Calculated properties

PET-MAD-S 1.6 (machine-learned potential) gives Hf₄GaGeC₂ (space group P-6m2) a bulk modulus K of 147 GPa.

PBEsol+DMFT predicts that Tl₂NbBr₆ (space group C2/m) has a largest long-lived d-shell local moment in the paramagnetic state of 0.928 Bohr magnetons and a highest instantaneous on-site magnetic moment of the d electrons of 1.681 Bohr magnetons.

MACE-MPA-0 (machine-learned potential) gives Co₂PtAl₃ (space group Cmmm) (remark: doubtful: it relaxed to a cell whose proportions differ from the given one's by over 8%) a formation enthalpy of -0.70 eV per atom.

WC predicts that Pt₆InAl (space group P4/mmm) has a formation enthalpy of -0.54 eV per atom.

SevenNet-l3i5+D3(BJ) (machine-learned potential) gives TaNO₂F₆ (space group C2/m) (remark: doubtful: it relaxed to a cell whose proportions differ from the given one's by over 8%) a bulk modulus K of 5 GPa.

BEEF-vdW predicts that HfTi₂Mo₂N₅ (space group R-3m) has an electronic density of states near the Fermi level (within about 0.2 eV) of 0.543 states/eV per atom.

PET-OMat-S (machine-learned potential) predicts that Y₃Au₂Pd₃ (space group P-62m) has a G_Hill of 25.51 GPa, a Young's modulus E in the Hill approximation of 70.14 GPa, an elastic constant C11 of 127.3 GPa, an elastic constant C12 of 92.02 GPa, an elastic constant C13 of 73.50 GPa and an elastic constant C33 of 114.5 GPa.

HSE06 predicts that AuAgS₄ (space group P2/c) (biaxially strained by +3% in the (001) plane) has a d_max from S to its first coordination shell of 2.038 Å and a perpendicular strain ε⊥ along the (001) normal of -1.838 %.